DFT results

| compound | symmetry | method | result |
|---|---|---|---|
| SrAg$_2$Zn | No. 62 | r²SCAN | Im ε$_{inter}$ at ħω = 3 eV 5.4; Im ε$_{inter}$ at ħω = 5 eV 3.2 |
| Ba3AuO | C2/m | r2SCAN+rVV10 | Im ε$_{inter}$ at ħω = 0.5 eV 29; Im ε$_{inter}$ at ħω = 0.75 eV 24; Im ε$_{inter}$ at ħω = 1 eV 18; Im ε$_{inter}$ at ħω = 1.25 eV 12; Im ε$_{inter}$ at ħω = 1.5 eV 10; Im ε$_{inter}$ at ħω = 2 eV 7.6 |
| Pd$_{12}$Au$_3$Sn | No. 123 | r²SCAN | Im ε$_{inter}$ at ħω = 3 eV 10; Im ε$_{inter}$ at ħω = 5 eV 5.1 |
| ScWIr$_6$ | No. 123 | r²SCAN | Im ε$_{inter}$ at ħω = 0.5 eV 44; Im ε$_{inter}$ at ħω = 0.75 eV 30; Im ε$_{inter}$ at ħω = 1 eV 35; Im ε$_{inter}$ at ħω = 1.25 eV 37; Im ε$_{inter}$ at ħω = 1.5 eV 28; Im ε$_{inter}$ at ħω = 2 eV 38 |
| Sr2Au4ZnGa3 | P-4m2 | r²SCAN | Im ε$_{inter}$ at ħω = 3 eV 5.8; Im ε$_{inter}$ at ħω = 5 eV 6.1 |
| Sr2Ag4InSn3 | P-4m2 | r²SCAN | Im ε$_{inter}$ at ħω = 3 eV 10; Im ε$_{inter}$ at ħω = 5 eV 4.8 |
| Mg4Pt3Au | R-3m | r²SCAN | Im ε$_{inter}$ at ħω = 0.5 eV 66; Im ε$_{inter}$ at ħω = 0.75 eV 32; Im ε$_{inter}$ at ħω = 1 eV 19; Im ε$_{inter}$ at ħω = 1.25 eV 11; Im ε$_{inter}$ at ħω = 1.5 eV 11; Im ε$_{inter}$ at ħω = 2 eV 16 |
| SrNi2Sn | P63/mmc | r²SCAN | Im ε$_{inter}$ at ħω = 3 eV 6.0; Im ε$_{inter}$ at ħω = 5 eV 4.3 |
| La2Pt3Ge4Si | P-4m2 | r²SCAN | Im ε$_{inter}$ at ħω = 3 eV 15; Im ε$_{inter}$ at ħω = 5 eV 8.0 |
| TiCuAuGa | No. 216 | r²SCAN | Im ε$_{inter}$ at ħω = 0.5 eV 14; Im ε$_{inter}$ at ħω = 0.75 eV 34; Im ε$_{inter}$ at ħω = 1 eV 31; Im ε$_{inter}$ at ħω = 1.25 eV 30; Im ε$_{inter}$ at ħω = 1.5 eV 19; Im ε$_{inter}$ at ħω = 2 eV 15 |
| La$_3$Rh$_7$Pd$_2$ | No. 166 | r²SCAN | Im ε$_{inter}$ at ħω = 0.5 eV 92; Im ε$_{inter}$ at ħω = 0.75 eV 72; Im ε$_{inter}$ at ħω = 1 eV 45; Im ε$_{inter}$ at ħω = 1.25 eV 41; Im ε$_{inter}$ at ħω = 1.5 eV 38; Im ε$_{inter}$ at ħω = 2 eV 25 |
| HfSnSe4 | C2/m | r2SCAN+rVV10 | Im ε$_{inter}$ at ħω = 0.5 eV 0.31; Im ε$_{inter}$ at ħω = 0.75 eV 0.79; Im ε$_{inter}$ at ħω = 1 eV 4.3; Im ε$_{inter}$ at ħω = 1.25 eV 3.7; Im ε$_{inter}$ at ħω = 1.5 eV 3.6; Im ε$_{inter}$ at ħω = 2 eV 8.6 |
| CaBe2Ge2-type HoIr$_2$Si$_2$ | - | r²SCAN | Im ε$_{inter}$ at ħω = 0.5 eV 42; Im ε$_{inter}$ at ħω = 0.75 eV 32; Im ε$_{inter}$ at ħω = 1 eV 39; Im ε$_{inter}$ at ħω = 1.25 eV 28; Im ε$_{inter}$ at ħω = 1.5 eV 17; Im ε$_{inter}$ at ħω = 2 eV 16 |
| La$_2$Nb$_2$O$_5$Se$_2$ | No. 139 | r²SCAN | Im ε$_{inter}$ at ħω = 0.5 eV 3.3; Im ε$_{inter}$ at ħω = 0.75 eV 2.2; Im ε$_{inter}$ at ħω = 1 eV 6.1; Im ε$_{inter}$ at ħω = 1.25 eV 8.3; Im ε$_{inter}$ at ħω = 1.5 eV 4.9; Im ε$_{inter}$ at ħω = 2 eV 0.63 |
| NbV$_4$In | No. 216 | r²SCAN | Im ε$_{inter}$ at ħω = 3 eV 19; Im ε$_{inter}$ at ħω = 5 eV 11 |
| NbPd2Cu | I4/mmm | r²SCAN | Im ε$_{inter}$ at ħω = 3 eV 23; Im ε$_{inter}$ at ħω = 5 eV 8.0 |
| MgTi3Ni4 | R-3m | r²SCAN | Im ε$_{inter}$ at ħω = 0.5 eV 98; Im ε$_{inter}$ at ħω = 0.75 eV 45; Im ε$_{inter}$ at ħω = 1 eV 25; Im ε$_{inter}$ at ħω = 1.25 eV 18; Im ε$_{inter}$ at ħω = 1.5 eV 14; Im ε$_{inter}$ at ħω = 2 eV 13 |
| RhIrPt | No. 156 | r²SCAN | Im ε$_{inter}$ at ħω = 3 eV 15; Im ε$_{inter}$ at ħω = 5 eV 4.2 |
| TaAlGe | No. 22 | r²SCAN | Im ε$_{inter}$ at ħω = 3 eV 12; Im ε$_{inter}$ at ħω = 5 eV 18 |
| Ba$_3$Ni$_7$Al$_2$ | No. 166 | r²SCAN | Im ε$_{inter}$ at ħω = 3 eV 8.5; Im ε$_{inter}$ at ħω = 5 eV 6.5 |
| Sr$_2$Ni$_4$BiSb$_3$ | No. 115 | r²SCAN | Im ε$_{inter}$ at ħω = 3 eV 9.2; Im ε$_{inter}$ at ħω = 5 eV 6.3 |
| RuRh$_3$Pt$_4$ | No. 12 | r²SCAN | Im ε$_{inter}$ at ħω = 0.5 eV 210; Im ε$_{inter}$ at ħω = 0.75 eV 116; Im ε$_{inter}$ at ħω = 1 eV 67; Im ε$_{inter}$ at ħω = 1.25 eV 49; Im ε$_{inter}$ at ħω = 1.5 eV 41; Im ε$_{inter}$ at ħω = 2 eV 25 |
| Ag4Sb | I4/m | r²SCAN | Im ε$_{inter}$ at ħω = 0.5 eV 36; Im ε$_{inter}$ at ħω = 0.75 eV 49; Im ε$_{inter}$ at ħω = 1 eV 43; Im ε$_{inter}$ at ħω = 1.25 eV 38; Im ε$_{inter}$ at ħω = 1.5 eV 28; Im ε$_{inter}$ at ħω = 2 eV 22 |
| SrRuSi | No. 129 | r²SCAN | Im ε$_{inter}$ at ħω = 0.5 eV 36; Im ε$_{inter}$ at ħω = 0.75 eV 35; Im ε$_{inter}$ at ħω = 1 eV 35; Im ε$_{inter}$ at ħω = 1.25 eV 19; Im ε$_{inter}$ at ħω = 1.5 eV 9.0; Im ε$_{inter}$ at ħω = 2 eV 7.3 |